Simulation summary

1. Mg2CuNaF8 (Cmmm): r2SCAN volume 11.4 Å³/atom
2. Bi4Ga2Ca3 (C2/c): r2SCAN+rVV10 volume 31.1 Å³/atom
3. Sn2AuAgSe4 (Fmm2): r2SCAN+rVV10 volume 27.0 Å³/atom
4. PtPb2F8 (C2/m): r2SCAN volume 16.2 Å³/atom
5. NaSbSeS (R3m): r2SCAN volume 24.3 Å³/atom
6. Ir2Y7Se2 (Imm2): r2SCAN volume 25.1 Å³/atom
7. CuSrSb2 (P4/nmm): r2SCAN+rVV10 volume 25.9 Å³/atom
8. AlIn4Mg5 (P4/mmm): r2SCAN volume 22.0 Å³/atom